Ac (111) (Fm$\bar{3}$m)/SrF$_2$ (111) (Fm$\bar{3}$m) interface by r2SCAN+rVV10 (remark: this method failed a lab check: work of separation) → work per unit area to separate the interface into two free surfaces 0.766 J m⁻²
ZnS (110) (F$\bar{4}$3m)/Ba$_3$W$_2$O$_9$ (11$\bar{2}$3) (R$\bar{3}$c) interface by r2SCAN+rVV10 → work per unit area to separate the interface into two free surfaces 0.545 J m⁻², shortest distance across the interface 1.96 Å, dipole-induced potential shift at the interface 1.56 eV